Simulation summary

r2SCAN meta-GGA run on Mg-Rh-In compound Mg₂Rh₃In (Cmmm, #65), (100) face finished: work function = 4.39 eV